First-principles data

Compound & Space group & System & Functional & Calculated E$_g$ (direct) [eV] & lab value \\
\hline
β-Ga2O3 & C2/m & (100) surface, 11.9 Å film & DFT-r2SCAN & 2.907 & bulk Ga2O3 (β, C2/m): smallest direct gap = 4.9 eV (ARPES) \\
LiNbO3-type TaLiO$_3$(11-20) slab & - & slab thickness = 5.1 Å & PBE0@PBE & 6.397 & bulk TaLiO3 (R3c): smallest direct gap = 4.9 eV (298 K) \\